Calculated properties

Task: estimate the r2SCAN result for Rh2ScZr6 in C2/m.
Answer: Sc 3d partial density of states at the Fermi level per eV per Sc atom 0.67, Zr 4d partial density of states at the Fermi level per eV per Zr atom 0.96 and Rh 4d partial density of states at the Fermi level per eV per Rh atom 0.34